compound & space group & functional & remark & net spin moment [Bohr magnetons per atom] \\
\hline
orthorhombic Cr₆Ge₆Tb & Amm2 & r2SCAN & 4f moments left out & 0.00 \\
eta-MgZn₂ & - & r2SCAN & - & 0.00 \\
orthorhombic AuRbSe & Cmcm & r2SCAN+rVV10 & - & 0.00 \\
cubic AcAlO₃ & Pm3̄m & r2SCAN & - & 0.00 \\
hexagonal B₂Co₁₃Y₃ & P6/mmm & r2SCAN & - & 0.97 \\
hexagonal Ga₃PdSr₂ & P6/mmm & r2SCAN & - & 0.00 \\
rhombohedral HgPt₄Sc₅ & R3̄m & r2SCAN & - & 0.00 \\
hexagonal Cs₂O₁₂TeW₃ & P6₃ & r2SCAN+rVV10 & - & 0.00 \\
monoclinic Ag₃LiMg & P2₁/m & r2SCAN & - & 0.00 \\
monoclinic Ca₂Li₃O₆Sb & C2/m & r2SCAN0 & - & 0.00 \\
orthorhombic CuInMg₂S₄ & Pmn2₁ & HSE06 & - & 0.00 \\
tetragonal Ba₂MnO₄ & I4/mmm & r2SCAN & - & 0.00 \\
monoclinic Cu₃PS₂Se₂ & C2 & r2SCAN & - & 0.00 \\
Pd3Bi2Se2 & C2/m & r2SCAN+rVV10 & - & 0.00 \\
cubic AgBiPd₂ & Fm3̄m & r2SCAN & - & 0.00 \\
defect chalcopyrite CdIn2Te4 & I-4 & HSE06+D3 & - & 0.00 \\